compound	space group	system	theory	remark	result
gadolinium tantalate	P2/c, monoclinic	La_Ta defect, 1/4 substitution	r²SCAN	-	M_tot per cell 26 μ_B; maximum spin magnetic moment on a single atom 6.744 μ_B
ZnLiNaTe₂	P3m1, trigonal	Hg_Na defect, 1/9 substitution	r²SCAN+D4	doubtful: the moment doesn't fit the electron count, so bands are partly filled on this k-mesh	M_tot per cell 0.500 μ_B; maximum spin magnetic moment on a single atom 0.158 μ_B
2H-molybdenum ditelluride	-	Sc_Mo defect, 1/8 substitution	r²SCAN	doubtful: the moment doesn't fit the electron count, so bands are partly filled on this k-mesh	M_tot per cell 2.873 μ_B; maximum spin magnetic moment on a single atom 0.753 μ_B
RhYSr₃O₆	R-3c, rhombohedral	Ca_Y defect, 1/4 substitution	LMBJ	-	M_tot per cell 1 μ_B; maximum spin magnetic moment on a single atom 0.263 μ_B
Ni2GaO4	I41/amd	Cu substituting for Ni, 1 in 8	HSE06	-	M_tot per cell 11 μ_B; maximum spin magnetic moment on a single atom 1.511 μ_B
copper(III) fluoride	P6₃22, hexagonal	Oᵢ⁰ defect, 24-atom host supercell	LDA	doubtful: the cells may be in different spin or electronic states, so their differences needn't come from the stated change	M_tot per cell 0.000 μ_B
MoSnO₄	I4₁md, tetragonal	W_Mo defect, 1/4 substitution	HSE12	not the ground state	M_tot per cell 8 μ_B; maximum spin magnetic moment on a single atom 1.810 μ_B
Sr₂BaO	Fd-3m, cubic	Hf_Sr defect, 1/16 substitution	r²SCAN	doubtful	M_tot per cell 0.250 μ_B; maximum spin magnetic moment on a single atom 0.543 μ_B